| crystal | symmetry | case | method | formation enthalpy [eV] |
|---|---|---|---|---|
| ordered Nb₀.₅Ta₀.₅Mo | I4/mmm | V(Nb)⁰ defect, 32-atom supercell at -3% equibiaxial strain parallel to (001), pure elements as reservoirs | MACE-MPA-0 (machine-learned potential) | 3.37 |
| Si₂CGe | R3m | C(Si)⁰ defect (next to 1 C), 28-atom simulation cell, with respect to the elemental phases | PET-MAD-S 1.6 (machine-learned potential) | 0.24 |